First-principles data

Compound  Case  Theory  Remark  Isotropic ¹¹⁹Sn hyperfine coupling constant A_iso [MHz]  ¹¹⁹Sn dipolar hyperfine coupling T (A∥ = a_iso + 2T) [MHz]
cassiterite (tin(IV) oxide)  Cd substituting for Sn, charge +1, spin 3/2, about C1 symmetry, nucleus: Sn with 6 O at 1.99 to 2.12 Å, 2.12 Å from the atom with the most spin  PBEsol on HSE06 geometries  another electronic state than HSE06's; the isotropic part lacks core polarization  57.1  0.45